Computed values

| compound | system | method | result |
|---|---|---|---|
| gaseous Ru(CH3)Cp(CO)2 | - | PBE0-D3(BJ) | shortest center-to-ligand Ru-C bond length 1.852 Å; d_max(Ru-C), central Ru to ligand C 2.269 Å; intrinsic atomic orbital (IAO) charge on the central Ru 0.65 e; Q_Bader(Ru), central atom 0.78 e |
| gaseous RuCpMe(CO)⁻ | doublet, anion of: carbonyl(cyclopentadienyl)(methyl)ruthenium | ωB97X-D3(BJ) | shortest central atom–ligand distance d(Ru–C) 1.812 Å; maximum Ru–C distance (central atom to ligand) 2.308 Å; ∠C–Ru–C 93 deg; C-Ru-Cp angle (min.) 130 deg; C-Ru-Cp angle (max.) 135 deg |
| gaseous Ru(allyl)2⁺ | doublet, cation of: bis(allyl)ruthenium | ωB97X-D3(BJ) | shortest central atom–ligand distance d(Ru–C) 2.066 Å; maximum Ru–C distance (central atom to ligand) 2.197 Å; allyl-Ru-allyl angle 137 degrees |
| gaseous Ru(dmbd)(CO) | name: carbonyl(2,3-dimethylbutadiene)ruthenium | ωB97X-D3(BJ) | shortest central atom–ligand distance d(Ru–C) 1.870 Å; maximum Ru–C distance (central atom to ligand) 2.170 Å; C-Ru-dmbd angle 125 degrees |